DFT results

According to r²SCAN+U, triclinic Mg₃Mn₅O₄(BO₃)₄ [P1, No. 1] has an effective valence band density of states (300 K) of 2e+20 per cm³, an energy separation to the next valence band of the same spin of 0.16 eV and a magnitude of the VBM offset between spin channels of 0.73 eV. At the r²SCAN+U level, Ca2MnAsO6 [P21/m] shows a slope of Eg versus pressure of -4.9 meV/GPa, a computed volume deformation potential of the band gap aV of 0.79 eV, a computed change in the smallest direct energy gap per unit volumetric strain of 0.79 eV, a d ln M/d ln V of 0.29 and an incompressibility K of 160 GPa. At the DFT (r2SCAN) level, monoclinic Sc₂Hf₂C₃ [C2/m, No. 12] shows a worst-axis ρ0λ of 40.9 ×10⁻¹⁶ Ω m². According to r²SCAN+U, BaSr2VF8 [P2/m] has a stiffness matrix element C11 of 96.7 GPa, a stiffness matrix element C12 of 49.3 GPa, a stiffness matrix element C13 of 48.6 GPa, a stiffness matrix element C22 of 121 GPa, a stiffness matrix element C23 of 50.8 GPa and a stiffness matrix element C33 of 120 GPa. According to r²SCAN+rVV10, FrPu2Cl7 [Cmmm] has a formation energy from the elements of -2.46 eV per atom. At the DFT (r2SCAN) level, La2Ni3CuGa4 [P-4m2] shows a cell volume per atom of 17.6 Å^3/atom. According to DFT (r2SCAN), NbWMn4 [F-43m] has an unscreened intraband plasma energy of 1.70 eV, a position of the lowest plasmon resonance of 19.58 eV, a solar-weighted absorptance of an optically thick sample of 40 %, a daylight transmittance of a 10 nm film of 16 % and a ⟨ε2^inter⟩ (800–2500 nm) of 48. At the DFT (r2SCAN) level, full-Heusler ScPd₂Pb shows a per-atom electron population of the occupied Pb(6p) states of 3.0 and a barycentre of the filled part of the Pb 6p band referenced to the Fermi energy of -3.27 eV. At the DFT (r2SCAN) level, monoclinic Cr₂ZrS₄ [C2/m, No. 12] shows a dNN(Cr–S) of 2.39 angstrom and a dNN(Zr–S) of 2.57 angstrom. According to DFT (r2SCAN), orthorhombic WCoRh₂ [Amm2, No. 38] has an ωp of 3.01 eV, a root-mean-square Fermi velocity of 3.22 ×10⁵ m/s, a ρλ of 19.3 ×10⁻¹⁶ Ω m², a minimum unscreened plasma frequency of 2.55 eV, an ωp,max of 3.50 eV and a product of bulk resistivity and mean free path (ρ0λ) along the optimal axis of 12.9 ×10⁻¹⁶ Ω m². At the DFT (r2SCAN) level, tetragonal Ir₃GaAl₂ [P4/mmm, No. 123] shows an unscreened intraband plasma energy of 4.37 eV, a solar-weighted absorptance of an optically thick sample of 49 %, a daylight transmittance of a 10 nm film of 32 % and a ⟨ε2^inter⟩ (800–2500 nm) of 25. At the hybrid DFT (HSE06) level, Cr2TeSe2 [Immm] shows a computed single-spin-channel band gap of 1.99 eV.